Computed values

Formula  Symmetry  experimental value  Theory  Remark  Result
PbC6ClF  P1  -  r2SCAN+rVV10  -  computed least direct gap 0.28 eV
K2Pd3S4  Fmmm  -  HSE06  -  computed least direct gap 2.11 eV
orthorhombic barium cerate  Pnma  optical gap 3.1 eV (powder, onset of absorption edge, air-annealed, optical transmission)  HSE06  -  computed least direct gap 4.13 eV
Li2MgS2  P42/nmc  -  HSE06  -  computed least direct gap 4.39 eV; density 1.86 g/cm³
RbNaIn2Te4  P4/mcc  -  HSE06  -  computed least direct gap 1.71 eV
ordered Cs0.5Li0.5Cl  P4/nmm  -  r2SCAN+rVV10  -  computed least direct gap 6.13 eV
orthorhombic sodium perchlorate  Cmcm  density 2.5 g/cm³ (orthorhombic, single crystal)  r2SCAN0  -  computed least direct gap 9.74 eV; density 2.61 g/cm³; energy above competing phases 100 meV/atom
Ba3O6Tm2  C2/m  -  HSE06  4f levels left out  computed least direct gap 4.03 eV
AlCu3Ga4O12  Cm  -  r²SCAN  -  computed least direct gap 1.05 eV
BiIrZr  F-43m  -  HSE06  -  computed least direct gap 0.98 eV
MgB2O4 (magnesium metaborate)  Pc  -  r²SCAN  -  computed least direct gap 7.53 eV
InCl (indium(I) chloride)  Pm-3m  InCl (cubic, P213): density 4.19 g/cm³ (298 K)  HSEsol  -  computed least direct gap 1.48 eV; density 4.73 g/cm³; energy above competing phases 76 meV/atom
Tb3ScS6  C2/m  -  HSE06  4f levels left out  computed least direct gap 1.83 eV
F4KMo  C2/m  -  HSE06  -  computed least direct gap 3.72 eV
LiAl(SO4)2 (lithium aluminum sulfate)  Cm  -  PBE0  -  computed least direct gap 8.62 eV; density 2.51 g/cm³
BiHSrZn  P3m1  -  HSE06  -  computed least direct gap 1.11 eV